Simulation summary

GFN1-xTB (tight binding) gives NbWS4 (#10) (remark: doubtful: it includes the strain energy of another functional's geometry) a mixing enthalpy with respect to R-3m NbS2 and R-3m WS2 of -45.66 meV per atom. vdW-DF gives Tc substituting for Ru (TcRu) (site 1 of 3) in high-temperature Ru2Ge3 (1 of 16 replaced) (remark: doubtful: it includes the strain energy of another functional's geometry) a substitution energy E_sub of 0.81 eV. PBEsol predicts that Ru5Ni3 (#156) has an elastic modulus C33 of 504.2 GPa, an elastic modulus C44 of 107.8 GPa, a Poisson's ratio (Hill) of 0.301, a speed of sound (longitudinal, polycrystalline) of 6.404 km s⁻¹, a polycrystalline transverse sound velocity of 3.419 km s⁻¹ and a Debye temperature (elastic) of 491.0 K. r2SCAN predicts that the (11-20) surface of RuRh2Pd (R-3m) (5.4 Å film) has an average DOS within approximately ±0.2 eV of the Fermi level of 1.448 states/eV per atom. LDA predicts that a 2D sheet of Sn3S4Se2 (remark: doubtful) has an electron affinity χ of 5.37 eV. PET-OMAD-S (machine-learned potential) gives SrRu2GeAs (#107) an elastic modulus C44 of 56.77 GPa, a Poisson's ratio (Hill) of 0.234, a speed of sound (longitudinal, polycrystalline) of 4.739 km s⁻¹, a polycrystalline transverse sound velocity of 2.792 km s⁻¹ and a Debye temperature (elastic) of 347.0 K. HSE06 predicts that the CaRuSn(100) surface (#129) (d_slab = 13.5 Å) has a work function of 3.59 eV. TPSS gives AlB2 (P6/mmm) a calculated energy band gap of 0.00 eV. TM predicts that the MoRh2Zn(110) surface (#123) (d_slab = 3.9 Å) has a work function of 4.71 eV. SevenNet-0 (machine-learned potential) gives Sc5S2 (#15) a formation energy from the elements of -1.12 eV per atom. r2SCAN predicts that Ti3Pd5 (P4/mmm) has a calculated energy band gap of 0.00 eV. r2SCAN predicts that neutral antisite Se on the S sublattice (SeS) (site 1 of 2) in Y8PtSe3S4 (#166) (64-atom simulation cell, with respect to the elemental phases) has a ΔE_f of 0.31 eV. PBEsol gives Ta5Mn4Rh (#123) a lowest zone-centre optic mode frequency (negative when imaginary) of 43.56 cm-1. PBEsol predicts that ordered Ba0.75Ca0.25 (#225) has a lattice constant a of 9.468 angstrom. HSE06 gives CaIrGa3 (I4mm) (remark: doubtful: it includes the strain energy of another functional's geometry) a formation energy from the elements of -0.54 eV per atom. HSE12s predicts that a 2D sheet of ordered W0.6Mo0.4S2 has a calculated max. energy gap near E_F of 2.154 eV and a calculated electronic gap between occupied and empty levels of 2.154 eV. optB86b-vdW gives HfTaAu (#129) an average DOS within approximately ±0.2 eV of the Fermi level of 0.811 states/eV per atom. MACE-MPA-0 (machine-learned potential) predicts that Ba3La4O9 (#146) has a B_0 of 85 GPa. HISS predicts that the Co3Al4(11-20) surface (#160) (d_slab = 6.8 Å) has a calculated energy band gap of 0.00 eV. r2SCAN gives As substituting for Ge (AsGe) (next to 1 Ge, 3 Rh and 5 Y) in Y3RhGe3 (#2) (1 of 12 replaced) a substitution energy E_sub of -0.50 eV. r2SCAN+D3(BJ)+SOC predicts that Se substituting for P (SeP) in Ga3AlP2Sb2 (#5) (1 of 8 replaced) (remark: doubtful: it includes the strain energy of another functional's geometry) has a substitution energy E_sub of 0.70 eV. PBEsol predicts that Y3Pd4Ga4 (#71) has a calculated energy band gap of 0.00 eV. r2SCAN gives Pd2GaS3 (Cm) a formation energy from the elements of -0.51 eV per atom. r2SCAN predicts that a neutral Se vacancy (VSe) (site 3 of 3) in HgZn5Se3Te3 (#156) (36-atom simulation cell, with respect to the elemental phases) has a ΔE_f of 1.88 eV. optB88-vdW gives a neutral S vacancy (VS) (site 1 of 3) in PdNb2S6 (#12) (27 atoms/cell) an average DOS within approximately ±0.4 eV of the Fermi level of 0.303 states/eV per atom. MACE-MPA-0 (machine-learned potential) gives PdNi2Sn4 (#166) a Hill-averaged shear modulus G_H of 36.61 GPa, a modulus of elasticity (Hill average) of 96.42 GPa, an elastic modulus C11 of 130.1 GPa, an elastic modulus C12 of 69.67 GPa, an elastic modulus C13 of 63.11 GPa and an elastic modulus C33 of 137.6 GPa. PET-MAD-S 1.6 (machine-learned potential) gives the MgHfSb(001) surface (#129) (d_slab = 7.3 Å) a surface energy of 0.69 J/m^2. r2SCAN+rVV10 gives As substituting for O (AsO) (site 5 of 5) in Ba2NiTe4O10Cl2 (#2) (1 of 20 replaced) a net spin magnetization integrated over the cell of 3 μB and a maximum spin magnetic moment on a single atom of 1.639 μB. HSE06 gives the (10-10) surface of Ca2Pd3Sb (P63/mmc) (9.7 Å film) (remark: doubtful) an average DOS within approximately ±0.2 eV of the Fermi level of 0.378 states/eV per atom. MS1 gives a 2D sheet of N2SI2 (#14) (1-layer) (remark: doubtful: it includes the strain energy of another functional's geometry) a formation energy from the elements of 0.60 eV per atom. LDA predicts that Sc6Sn2Si (P-62m) has an average DOS within approximately ±0.2 eV of the Fermi level of 1.536 states/eV per atom. PET-OMat-S (machine-learned potential) predicts that the (100) surface of VCr2Mn (I4/mmm) (4.0 Å film) has a surface energy of 2.92 J/m^2.